compound & space group & method & result \\
\hline
Cd4Pt2Sr & #136 & r2SCAN meta-GGA & volume-normalised absorption cross-section of a small spherical particle in water over 400–700 nm 21 μm²/μm³; volume-normalised absorption cross-section of a small spherical particle in water over 700–1350 nm 5.6 μm²/μm³ \\
CaCrLa2O6 & #2 & r²SCAN+U & electron mass 12° off the a-axis 1.4 m₀; m_e* (11° from [111]) 1.8 m₀ \\